Calculated properties

- Fe3Co2PtNi2 in Fmmm: EAM (force field) bulk modulus B 169 GPa
- AgIn3P2Se2 in P-4m2, no. 115: MACE-MPA-0 (machine-learned potential) bulk modulus B 51 GPa
- Mg4SnS2Se3 in R-3m, no. 166: PET-OMat-S (machine-learned potential) bulk modulus B 62 GPa
- Nb4Au3 in P6/mmm, no. 191: r²SCAN bulk modulus B 192 GPa
- Ta2RuSi2 in P4/mbm, no. 127: PBEsol bulk modulus B 233 GPa
- Ti5NbIr6 in Immm, no. 71, on the lattice of Ti5NbCo6: PBEsol bulk modulus B 465 GPa
- FePt3Pd12 in P4/mmm, no. 123: MACE-MPA-0 (machine-learned potential) bulk modulus B 176 GPa
- Sc3TaCo4 in P4/mmm, no. 123: MACE-MPA-0 (machine-learned potential) bulk modulus B 132 GPa
- SrCuO2 in P4/mmm, no. 123, on the lattice of SrAgO2: PBEsol bulk modulus B 64 GPa
- VIr3Ga2 in P4/mmm, at 5 GPa: r²SCAN bulk modulus B 285 GPa
- CaInBr3 in R3m, on the lattice of CaInCl3: HSE06 bulk modulus B 34 GPa
- CaGeTe2 in P4/mmm, no. 123: PET-MAD-S 1.6 (machine-learned potential) bulk modulus B 45 GPa
- BiSbO4 in Cmmm, no. 65: SG4 bulk modulus B 154 GPa
- Au2GaPb2 in Cmc21, no. 36: PBEsol bulk modulus B 48 GPa
- PdNi2In in P4/mmm, no. 123: PBEsol bulk modulus B 173 GPa
- MnFe5Ni6 in Cmmm: SevenNet-0 (machine-learned potential) bulk modulus B 121 GPa
- CrS in P63/mmc: PBEsol (remark: not the ground state) bulk modulus B 92 GPa
- SmNiRuGe2 in I-4m2: MACE-MPA-0 (machine-learned potential) bulk modulus B 104 GPa
- V3GaC in Cmcm, no. 63: PET-MAD-S 1.6 (machine-learned potential) bulk modulus B 163 GPa
- NaLuTe2 in R-3m, no. 166: PET-OMAD-S+D3(BJ) (machine-learned potential) bulk modulus B 36 GPa
- MnCuGa2 in P4/mmm, no. 123: MACE-MPA-0 (machine-learned potential) bulk modulus B 108 GPa
- CuAgPO3 in Pc, no. 7: PBEsol bulk modulus B 34 GPa
- CaYCu2Ga in Imm2, no. 44, on the lattice of CaYIr2Ga: r²SCAN bulk modulus B 59 GPa
- CaMgSb2 in I4/mmm, no. 139: PET-OMAD-S (machine-learned potential) bulk modulus B 37 GPa